First-principles data

Compound  Symmetry  System  Method  Remark  Result  measured
Sr$_3$Al$_2$Ge$_4$  C2/m, no. 12  (110)-oriented surface, 15.8 Å slab  r²SCAN+D3(BJ)  doubtful: the differences between the cells may be largely numerical noise or rounding  work function 3.1 eV  -
SrYAuSe$_3$  Cmcm, no. 63  Bi atom occupying a Se lattice site (6-fold site), 1/18 substitution  hybrid DFT (HSE06)  -  computed widest gap near the Fermi level 1.112 eV; computed gap between filled and empty levels 0.000 eV  -
Ga$_3$AlAs$_3$Sb  R3m, no. 160  (11$\bar{2}$0)-oriented surface, 8.2 Å slab  DFT (r2SCAN)  -  surface energy 0.6 J/m²  -
CaMg$_2$Zn$_9$  C2/m, no. 12  (100)-oriented surface, 8.5 Å slab  HSEsol  -  work function 4.2 eV  -
Fe6Co  R-3  (11-20) surface, 10.5 Å film  DFT (r2SCAN)  -  work function 4.3 eV  -
NbCu$_2$  -  (110) slab, thickness ≈ 10 Å, indexed as {100} in the underlying cubic cell, Ag substituted for the outermost Cu  DFT-PBEsol  -  mean distance to the nearest neighbour 2.562 Å; height between the outermost atoms 8.166 Å; distance from a replaced site to the nearest atom of the rest of the film 2.701 Å  -
Hf$_2$Zr$_5$TiC$_4$N$_4$  C2/m, no. 12  -  hybrid DFT (HSE06)  doubtful: it includes the strain energy of another functional's geometry  formation energy -1.4 eV per atom  -
HfPt2S6  R-3  sheet, 2 layers  r²SCAN+D3(BJ)-ATM  -  computed band gap 1.6 eV  -
AgNCO  P2$_1$/m, no. 11  Be atom occupying a N lattice site, 1/12 substitution  r²SCAN+D3(BJ)  -  net spin moment of the cell 1 μB; largest spin moment on one atom 0.083 μB  -
Ba$_2$CuGa$_3$Al$_4$  C222, no. 21  Si atom occupying a Ga lattice site (5-fold site), 1/9 substitution  PET-MAD-S 1.6 (machine-learned potential)  -  substitution energy 0.2 eV  -
Cs$_2$InBr$_2$Cl$_3$  Fmm2, no. 42  -  DFT (r2SCAN)  -  elastic Debye temperature 111.3 K  -
Zr$_3$Au$_3$Cu$_2$  P$\bar{6}$2m, no. 189  -  rev-vdW-DF2  -  density of states within about 0.4 eV of the Fermi level 0.904 states/eV per atom  -
Pt$_3$Ag$_2$  P$\bar{3}$m1, no. 164  -  hybrid DFT (HSE06)  -  density of states within about 0.4 eV of the Fermi level 0.519 states/eV per atom  -
BaMg4Ge3  P4/mmm  -  DFT (r2SCAN)  -  density of states within about 0.4 eV of the Fermi level 0.134 states/eV per atom  -
FeIn2Se4  I-42m  -  DFT (r2SCAN)  -  density of states within about 0.4 eV of the Fermi level 0.124 states/eV per atom; spin polarisation near the Fermi level -98.63 %; largest spin moment on one atom 3.436 μB  -
Ca$_3$LaAl$_8$  R3m, no. 160  neutral Ca vacancy (next to 12 Al, 1 Ca and 3 La), supercell size: 48 atoms  DFT-PBEsol  -  density of states within about 0.4 eV of the Fermi level 0.533 states/eV per atom  -
MoPd$_8$  I4/mmm, no. 139  -  DFT-PBEsol  -  density of states within about 0.4 eV of the Fermi level 0.941 states/eV per atom  -
Ga$_2$Al$_4$AsSb$_5$  P3m1, no. 156  neutral Al vacancy (site 2 of 4), pure-element reservoirs, 36-atom supercell  hybrid DFT (HSE06)  doubtful: it includes the strain energy of another functional's geometry  formation energy 3.2 eV  -
YbAu$_2$  I4/mmm, no. 139  (110)-oriented surface, 12.9 Å slab  r²SCAN+D4  doubtful  density of states within about 0.2 eV of the Fermi level 0.258 states/eV per atom  -
InGa$_6$As$_5$Sb$_2$  Imm2, no. 44  neutral As vacancy (site 5 of 5), supercell size: 28 atoms  hybrid DFT (HSE06)  -  computed gap between filled and empty levels 0.000 eV  -
AgCu$_2$GaS$_4$  I$\bar{4}$2m, no. 121  Cl atom occupying a S lattice site, 1/16 substitution  hybrid DFT (HSE06)  -  substitution energy -1.3 eV  -
Nb$_4$ZnSnC$_2$  P$\bar{6}$m2, no. 187  (11$\bar{2}$0)-oriented surface, 6.3 Å slab  DFT-PBEsol  -  density of states within about 0.2 eV of the Fermi level 0.750 states/eV per atom  -
HfS$_2$  Fd$\bar{3}$m, no. 227  (001)-oriented surface, 10.2 Å slab  r²SCAN+D3(BJ)  -  surface energy 0.8 J/m²  -
Hf$_2$Zr$_2$Nb$_3$N$_7$  C2/m, no. 12  -  DFT-PBEsol  -  density of states within about 0.4 eV of the Fermi level 0.356 states/eV per atom; shear modulus (Hill average) 150.8 GPa; Young's modulus (Hill average) 386.1 GPa; Poisson's ratio (Hill average) 0.280; longitudinal speed of sound in a polycrystal 7.112 km/s; transverse speed of sound in a polycrystal 3.932 km/s  -
PtAu$_8$  I4/mmm, no. 139  -  DFT-PBEsol  -  lowest optical phonon at the zone centre (negative if imaginary) 73.46 cm⁻¹  -
YAlCO  P6$_3$mc, no. 186  As atom occupying a C lattice site, 1/8 substitution  rMGGAC  -  computed widest gap near the Fermi level 1.504 eV; computed gap between filled and empty levels 0.000 eV  -
NbPd$_6$Zn  P4/mmm, no. 123  neutral Pd vacancy (next to 4 Nb and 8 Pd), supercell size: 32 atoms  DFT (r2SCAN)  -  density of states within about 0.4 eV of the Fermi level 0.435 states/eV per atom  -
MgY$_2$Sc  P4mm, no. 99  -  DFT (r2SCAN)  -  lattice constant a 3.613 Å; lattice constant c 8.732 Å; density 3.598 g/cm³; mean distance to the nearest neighbour 3.231 Å; shortest distance between two atoms 3.093 Å  -
Zr$_8$Ni$_3$Au  C222, no. 21  Cu atom occupying a Ni lattice site (site 1 of 3), 1/9 substitution  DFT-PBEsol  -  substitution energy 0.6 eV  -
Mg$_2$BeCd$_3$Te$_6$  P3m1, no. 156  -  revTPSS  -  formation energy -0.5 eV per atom  -
ordered Ta$_{0.2}$Nb$_{0.8}$Ru  P4/m, no. 83  -  HISS  -  density of states within about 0.2 eV of the Fermi level 0.414 states/eV per atom  -
TiB  Cmcm, no. 63  -  PET-MAD-S 1.6 (machine-learned potential)  -  formation energy -0.9 eV per atom  TiB (orthorhombic, Pnma): formation enthalpy -160.2 kJ/mol (298 K)